DFT results

compound & symmetry & case & functional & remark & result \\
\hline
PdPt (11-20) & P-6m2 & thickness t = 4.1 Å & LDA & doubtful & density of states within about 0.2 eV of the Fermi level 2.444 states/eV per atom \\
Ca2In3 & Fdd2 & - & r2SCAN & - & density of states within about 0.2 eV of the Fermi level 0.418 states/eV per atom \\
ZnMg3Ca & P21/m & - & PBEsol & - & density of states within about 0.2 eV of the Fermi level 0.515 states/eV per atom \\
Cu8Ge & I4/mmm & - & HSE06 & - & density of states within about 0.2 eV of the Fermi level 0.212 states/eV per atom \\
BiAgMg & F-43m & - & HSE06 & - & density of states within about 0.2 eV of the Fermi level 0.170 states/eV per atom; mean Fermi velocity 8.833 10⁵ m/s \\
A-type Tb2O3 (0001) & - & thickness t = 11.5 Å & r2SCAN & doubtful: the cells may be in different spin or electronic states, so their differences needn't come from the stated change & density of states within about 0.2 eV of the Fermi level 1.968 states/eV per atom; spin polarisation near the Fermi level -100 %; largest spin moment on one atom 5.896 μB \\
Y2AsSb & P63/mmc & (11-20) surface, 10.4 Å film & HSE06 & - & density of states within about 0.2 eV of the Fermi level 0.076 states/eV per atom \\
Mg2Pt4Pd2B & I4/mmm & (101) surface, 9.3 Å film & PBEsol & doubtful & density of states within about 0.2 eV of the Fermi level 0.605 states/eV per atom \\
NiPt5Ge3 (010) & Amm2 & thickness t = 17.3 Å & HISS & - & density of states within about 0.2 eV of the Fermi level 0.156 states/eV per atom \\
Ni2Rh4Ti2B (101) & I4/mmm & thickness t = 4.4 Å & r2SCAN & - & density of states within about 0.2 eV of the Fermi level 1.301 states/eV per atom \\
MnB4 & - & film, in (010) orientation,, thickness of about 11 Å, with substitution of the outermost B by Al & PBEsol & - & density of states within about 0.2 eV of the Fermi level 0.344 states/eV per atom; spin polarisation near the Fermi level 25.17 %; largest spin moment on one atom 0.191 μB \\
CoIr (001) & Pnma & thickness t = 10.3 Å & HISS & - & density of states within about 0.2 eV of the Fermi level 0.257 states/eV per atom; spin polarisation near the Fermi level -34.93 %; largest spin moment on one atom 2.409 μB \\
Al2GaNi4Y (11-20) & R-3m & thickness t = 6.0 Å & HISS & - & density of states within about 0.2 eV of the Fermi level 0.418 states/eV per atom \\
NiIrTiSc (110) & F-43m & thickness t = 6.6 Å & HISS+SOC & - & density of states within about 0.2 eV of the Fermi level 0.547 states/eV per atom \\
Pd3Rh (100) & I4/mmm & thickness t = 5.8 Å & r2SCAN & - & density of states within about 0.2 eV of the Fermi level 1.255 states/eV per atom; spin polarisation near the Fermi level -35.77 %; largest spin moment on one atom 1.274 μB \\
PdRhHf4 & Cmmm & - & r2SCAN & - & density of states within about 0.2 eV of the Fermi level 0.588 states/eV per atom \\
AuCaAs (11-20) & P-6m2 & thickness t = 19.5 Å & HSE06 & - & density of states within about 0.2 eV of the Fermi level 0.168 states/eV per atom \\
Pd2InGa & P4/mmm & (110) surface, 8.7 Å film & PBEsol & - & density of states within about 0.2 eV of the Fermi level 0.389 states/eV per atom \\
Sn6Fe6Hf (10-11) & P6/mmm & thickness t = 4.1 Å & PBEsol & not the ground state & density of states within about 0.2 eV of the Fermi level 0.868 states/eV per atom; spin polarisation near the Fermi level -7.04 %; largest spin moment on one atom 2.508 μB \\
MoV3 & Fm-3m & - & PBEsol & - & density of states within about 0.2 eV of the Fermi level 1.398 states/eV per atom; mean Fermi velocity 4.266 10⁵ m/s \\
Sn4Rh (110) & Ccce & thickness t = 11.1 Å & r2SCAN & - & density of states within about 0.2 eV of the Fermi level 0.373 states/eV per atom \\
Zn2Rh3Sb (11-20) & P-3m1 & thickness t = 8.7 Å & WC & - & density of states within about 0.2 eV of the Fermi level 0.491 states/eV per atom \\
TiMg (101) & P4/nmm & thickness t = 10.9 Å & PBEsol & - & density of states within about 0.2 eV of the Fermi level 0.817 states/eV per atom \\
TaPt2 & Cmcm & (001) surface, 7.1 Å film & PBEsol & - & density of states within about 0.2 eV of the Fermi level 0.527 states/eV per atom \\
Ti2NbSb & - & (110) film, about 10 Å thick (on the ordered crystal's own axes) & WC & - & density of states within about 0.2 eV of the Fermi level 0.965 states/eV per atom \\
Ru2Mg2P (100) & P4/mbm & thickness t = 12.0 Å & HSEsol & - & density of states within about 0.2 eV of the Fermi level 0.206 states/eV per atom \\
Pd2Ta (010) & Immm & thickness t = 3.8 Å & r2SCAN & - & density of states within about 0.2 eV of the Fermi level 0.913 states/eV per atom \\
In5Rh2Ba & - & film, in (010) orientation,, film thickness ~8 Å, plane indexed on the ordered lattice, Mg replacing the outermost In atoms & r2SCAN & doubtful & density of states within about 0.2 eV of the Fermi level 0.606 states/eV per atom \\
Ir2CuO6 & P42/mnm & (100) surface, 6.7 Å film & PBEsol & - & density of states within about 0.2 eV of the Fermi level 0.608 states/eV per atom \\
AgZrMg (101) & P4/nmm & thickness t = 12.6 Å & r2SCAN & - & density of states within about 0.2 eV of the Fermi level 0.547 states/eV per atom \\
MgSc2In & Pmmm & (110) surface, 10.3 Å film & vdW-DF-cx & - & density of states within about 0.2 eV of the Fermi level 1.310 states/eV per atom \\
Ni3Fe2Mn & Amm2 & - & BEEF-vdW & - & density of states within about 0.2 eV of the Fermi level 1.102 states/eV per atom; spin polarisation near the Fermi level -28.41 %; largest spin moment on one atom 2.712 μB \\